Q: What does transition-state theory on HSE06-D3(BJ)//r²SCAN+rVV10 give for the reaction Ru(tmm)(CO)3 → Ru(tmm)(CO)2* + CO (Ru(tmm)(CO)3 = tricarbonyl(trimethylenemethane)ruthenium) at a full inhibitor layer of HCOOH (bound by HCOOH + OH* → CHO2* + H2O; 4.1 per nm²) on amorphous SiO2 with 4.1 OH per nm² (1.45 nm² cell, gas at 10 Pa) (remark: not checked against measurements; an unconfirmed saddle; one patch of a glass that a learned potential made; the slab has a lower form; with estimated vibrations)?
A: The Ea(from adsorbed state, 250 °C) in the Arrhenius rate law is 1.80 eV, the log10 of the first-order rate constant for reaction of the adsorbed species, in s⁻¹, at 250 °C is -5.4, the log10 of the back-reaction rate constant in s⁻¹ at 250 °C is 11.2 and the log10 of the reactive sticking coefficient at 250 °C is -18.4.

Q: What does r²SCAN+rVV10 give for monolayer SnSe in the SnS structure (in a form with no polar shift, on its own relaxed lattice) (remark: not checked against measurements)?
A: The energy relative to the polar phase is 29.85 meV per 4-atom cell.

Task: estimate the LAK on r²SCAN geometries result for an O atom (neighbours Ga at 1.86 Å (which has 4 O), Ga at 1.98 Å (5 O), Ga at 2.04 Å (5 O), Ga at 2.28 Å (4 O); 4.73 Å from the defect) at an O vacancy (charge +1; the missing O was bonded to 2 Ga and 1 Zn; nearest metals Ga at 1.7 Å, Ga at 2.5 Å, Zn at 2.8 Å, Ga at 3.4 Å and Ga at 3.6 Å) in non-crystalline Ga-Zn oxide of metal composition Ga:Zn = 5:1 (remark: a learned potential made the glass; it may ionize in a larger cell; this form is never the stable one in HSE06).
Answer: l = 0 component of the spin population in the atom's PAW augmentation sphere 0.009 electrons and p-orbital spin population in the atom's PAW sphere 0.045 electrons

Q: What does RPBE-D3//r²SCAN+rVV10 give for a single F atom on AlN(0001) whose outermost Al atoms carry OH (75%) and H2O (25%) (coverage of 1.00 nm⁻²) (remark: not checked against measurements; the slab has an unscreened polarization field; the surface is metastable, as it has a lower form; a bond of the surface opens)?
A: The E_ads (negative for stable adsorption) is -1.68 eV and the adsorption energy relative to ½ F2 is -0.70 eV.

Task: estimate the ωB97M-V//ωB97X-D3(BJ) result for the gas-phase ion-pair formation e⁻ + TaCl → Ta⁺ + Cl⁻ + e⁻ (remark: not checked against measurements; includes a large, rough spin-orbit shift; a ground state's spin is unsure; an atom's spin-orbit lowering may be too small).
Answer: thermochemical threshold Eth(0 K) 8.41 eV

Task: estimate the CCSD(T)//ωB97X-D3(BJ) result for gaseous CoH2F (name: fluorodihydridocobalt) (remark: not checked against measurements; a structure keeps a stray imaginary mode; not a one-electron transition, so may not be a spectrum's first strong band).
Answer: vertical detachment energy of the anion 3.39 eV

Task: estimate the RPBE//rev-vdW-DF2 result for the (001) surface of Rh2Si (Pnma) (outer planes as cut: Rh/Rh/Si/Rh at depths of 0.0/0.8/1.5/1.7 Å, axes: 5.5 × 3.9 × 7.4 Å) (remark: not checked against measurements).
Answer: γ_surf (at mid-range chemical potentials) 2.34 J m⁻²

Q: What does transition-state theory on r²SCAN+rVV10 give for the reaction RuO4 → RuO4* (in which the surface's Si-N bond parts) at a full inhibitor layer of methanesulfonic acid (bound by MeSO3H + NH2* → CH3SO3* + NH3; 3.4 per nm²), less one molecule per cell, on amorphous Si3N4 with 4.3 NH2 and 4.3 NH per 100 Å² of surface (at a gas pressure of 10 Pa, in a 1.16 nm² simulation cell) (remark: not checked against measurements; a structure isn't fully relaxed; from a constrained structure, not a true saddle; its edge-sharing tetrahedra may be unusually reactive; one patch of a glass that a learned potential made; the final products' energy is unknown; the slab has a lower form; with estimated vibrations)?
A: The log10 of the net rate per site in s⁻¹ at 150 °C, for this reaction in the absence of competing ones is -35.2, the log10 of the net rate per site in s⁻¹ at 250 °C, for this reaction in the absence of competing ones is -28.3 and the log10 of the net rate per site in s⁻¹ at 350 °C, for this reaction in the absence of competing ones is -23.6.